## niobium mononitride in P-6m2, No. 187, interstitial O diffusion, at the highest-energy transition state for diffusion along [001], O coordinated by 3 N and 6 Nb
DFT (r2SCAN) results
d_min(O-N): 2.07 Å
d_min(O-Nb): 2.23 Å
distance between the O atom and the closest N site of the perfect lattice: 1.72 Å
O hop length: 2.90 Å